{"compound": "AgLuTe2", "space_group": "P-42_1m", "system": "(1 0 0)-oriented surface, film 10.3 angstroms in thickness", "method": "AM05", "E_vac − E_VBM [eV]": 5.17}
{"compound": "Ba3AlN3", "space_group": "P63/m", "system": "neutral Ba vacancy, 42-atom cell", "method": "DD-r²SCANH", "remark": "doubtful", "total magnetization of the cell [μ_B]": 2}
{"compound": "PdPtSc2", "space_group": "P4/mmm", "system": "neutral Pd monovacancy, cell size N_atoms = 32", "method": "r²SCAN", "avg. 1NN radial relaxation around the defect (+ outward, − inward) [Å]": -0.043, "maximum host-atom displacement [Å]": 0.043}
{"compound": "V2TiMoO8", "space_group": "Immm", "method": "HSE06", "remark": "doubtful", "calculated energy gap [eV]": 0.58}